SnF4 (P2/c)
functional: PBE+D3(BJ)
ρ_calc: 4.349 g/cm³
mean nearest-neighbour distance: 1.977 Å
a-axis lattice constant: 5.347 Å
b: 5.700 Å
lattice parameter c: 5.218 Å
interaxial angle β in the conventional cell: 110.8 degrees
measured: SnF4 (I4/mmm): density 4.78 g/cm³ (292 K)